DFT results

[r2SCAN+rVV10] FrZnCmS3 [Cmcm, orthorhombic]: electron effective mass m_e* along the a direction = 0.60 mₑ, electron effective mass along [001] = 2.1 mₑ, electron effective mass along the b axis = 3.6 mₑ